Simulation summary

GeBi$_2$Te$_4$, nanosheet, -1% biaxial strain in its plane / PBEsol (remark: doubtful) / IP 5.11 eV
WSSe, sheet, +2% biaxial strain in its plane / r²SCAN (remark: doubtful) / IP 5.84 eV
antimony(III) iodide (SbI$_3$), nanosheet, +1.6% biaxial strain in its plane / PBEsol / IP 6.18 eV
tin(II) oxide (SnO), nanosheet, +2.25% uniaxial strain in its plane, at right angles to a shortest lattice vector / PBE / IP 5.32 eV